We ran CCSD(T)//ωB97X-D3(BJ) on the gas-phase ion-pair formation e⁻ + IrO2(OH)2 → IrO(OH)2⁺ + O⁻ + e⁻ (remark: not checked against measurements; some of this molecule's thresholds have a large triples correction) and found that its thermochemical threshold energy at 0 K is 11.00 eV.

When the gas-phase dissociative electron attachment e⁻ + TiMeF2 → TiMeF⁻ + F is calculated with PBE0-D3(BJ)//ωB97X-D3(BJ) (remark: not checked against measurements), the thermochemical threshold energy at 0 K is 5.68 eV.

When Cl⁻ formation from gaseous TaCl<sub>5</sub> by electron-induced ion-pair dissociation, leaving TaCl<sub>4</sub>⁺ is calculated with B2GP-PLYP-D3(BJ)//ωB97X-D3(BJ) (remark: not checked against measurements), the thermochemical threshold energy at 0 K is 7.24 eV.

When the gas-phase ion-pair formation e⁻ + SiCl2(SMe2) → SiCl2⁻ + Me2S⁺ + e⁻ is calculated with B2GP-PLYP-D3(BJ)//ωB97X-D3(BJ) (remark: not checked against measurements), the thermochemical threshold energy at 0 K is 8.14 eV.

We ran PBE0-D3(BJ)//ωB97X-D3(BJ) on e + SnFCl → Cl + SnF+ + 2e (dissociative ionization, gas phase) (remark: not checked against measurements) and found that its thermochemical threshold energy at 0 K is 11.31 eV.

We ran ωB97M-V//ωB97X-D3(BJ) on the gas-phase dissociative ionization e⁻ + ZnCl2(SMe2) → ZnCl2 + Me2S⁺ + 2 e⁻ (remark: not checked against measurements) and found that its thermochemical threshold energy at 0 K is 9.32 eV.

When the gas-phase dissociative ionization e⁻ + InHCl → InCl + H⁺ + 2 e⁻ is calculated with r²SCAN-D4//ωB97X-D3(BJ) (remark: not checked against measurements), the thermochemical threshold energy at 0 K is 14.53 eV.

We ran PBE0-D3(BJ)//ωB97X-D3(BJ) on the reaction SiF<sub>4</sub>(NH<sub>3</sub>)(g) + e⁻ → SiF<sub>4</sub>(g) + NH<sub>3</sub>⁺(g) + 2e⁻ (remark: not checked against measurements) and found that its thermochemical threshold energy at 0 K is 10.36 eV.

When the gas-phase dissociative electron attachment e⁻ + RhCp(C2H4)2 → RhCp(C2H4)⁻ + C2H4 is calculated with r²SCAN-D4//ωB97X-D3(BJ) (remark: not checked against measurements), the thermochemical threshold energy at 0 K is 0.77 eV.

We ran PBE0-D3(BJ)//ωB97X-D3(BJ) on the gas-phase dissociative electron attachment e⁻ + GeH2(OMe)2 → GeH2(OMe) + OCH3⁻ (remark: not checked against measurements) and found that its thermochemical threshold energy at 0 K is 2.28 eV.

When the gas-phase dissociative ionization e⁻ + SiMe3(SMe) → SiMe3 + SMe⁺ + 2 e⁻ is calculated with PBE0-D3(BJ)//ωB97X-D3(BJ) (remark: not checked against measurements), the thermochemical threshold energy at 0 K is 12.85 eV.

We ran B2GP-PLYP-D3(BJ)//ωB97X-D3(BJ) on the gas-phase dissociative ionization e⁻ + Hf(NH2)3(NMe2) → Hf(NH2)3 + NMe2⁺ + 2 e⁻ (remark: not checked against measurements; a ground state's spin is unsure; the ion is taken intact, though it has a lower isomer) and found that its thermochemical threshold energy at 0 K is 12.95 eV.

We ran CCSD(T)//ωB97X-D3(BJ) on the reaction BHI2(g) + e⁻ → BI2⁺(g) + H⁻(g) + e⁻ (remark: not checked against measurements) and found that its thermochemical threshold energy at 0 K is 10.36 eV.

We ran r²SCAN-D4//ωB97X-D3(BJ) on the gas-phase dissociative electron attachment e⁻ + SiMe3(OiPr) → SiMe2(OiPr)⁻ + CH3 (remark: not checked against measurements) and found that its thermochemical threshold energy at 0 K is 2.84 eV.

We ran CCSD(T)//ωB97X-D3(BJ) on the gas-phase dissociative electron attachment e⁻ + TeCl(NCO) → TeCl⁻ + NCO (remark: not checked against measurements) and found that its thermochemical threshold energy at 0 K is 0.19 eV.

We ran ωB97M-V//ωB97X-D3(BJ) on gas-phase negative ion formation via e⁻ + SnCl<sub>2</sub>Br<sub>2</sub> → SnCl<sub>2</sub>Br⁻ + Br (remark: not checked against measurements) and found that its thermochemical threshold energy at 0 K is -1.13 eV.

When the gas-phase dissociative electron attachment e⁻ + Si(iPr)4 → Si(iPr)3⁻ + iPr is calculated with PBE0-D3(BJ)//ωB97X-D3(BJ) (remark: not checked against measurements), the thermochemical threshold energy at 0 K is 2.36 eV.

When electron-impact dissociative attachment of AlClBr<sub>2</sub> gas forming AlClBr and Br⁻ is calculated with ωB97M-V//ωB97X-D3(BJ) (remark: not checked against measurements), the thermochemical threshold energy at 0 K is 0.97 eV.

We ran r²SCAN-D4//ωB97X-D3(BJ) on electron-impact dissociative attachment of CH<sub>2</sub>FCF<sub>3</sub> gas forming CF<sub>3</sub>CH<sub>2</sub> and F⁻ (parent molecule: 1,1,1,2-tetrafluoroethane) (remark: not checked against measurements) and found that its thermochemical threshold energy at 0 K is 1.23 eV.

We ran B2GP-PLYP-D3(BJ)//ωB97X-D3(BJ) on the gas-phase ion-pair formation e⁻ + SiCl4(NHMe2) → SiCl4⁻ + HNMe2⁺ + e⁻ (remark: not checked against measurements) and found that its thermochemical threshold energy at 0 K is 7.72 eV.

We ran B2GP-PLYP-D3(BJ)//ωB97X-D3(BJ) on electron-impact dissociative attachment of WOF<sub>4</sub>(AsH<sub>3</sub>) gas forming WF<sub>4</sub>(AsH<sub>3</sub>) and O⁻ (remark: not checked against measurements) and found that its thermochemical threshold energy at 0 K is 6.05 eV.

We ran CCSD(T)//ωB97X-D3(BJ) on the CHFC⁻ + H fragmentation pathway of electron attachment to an isolated CHF=CH molecule (parent molecule: 2-fluorovinyl radical) (remark: not checked against measurements) and found that its thermochemical threshold energy at 0 K is 2.30 eV.

When the gas-phase dissociative ionization e⁻ + Ti(NMe2)3 → Ti(NMe2)2⁺ + NMe2 + 2 e⁻ is calculated with ωB97M-V//ωB97X-D3(BJ) (remark: not checked against measurements), the thermochemical threshold energy at 0 K is 9.27 eV.

When the gas-phase dissociative ionization e⁻ + Ta(NtBu)H3 → Ta(NtBu)H2 + H⁺ + 2 e⁻ is calculated with PBE0-D3(BJ)//ωB97X-D3(BJ) (remark: not checked against measurements), the thermochemical threshold energy at 0 K is 16.93 eV.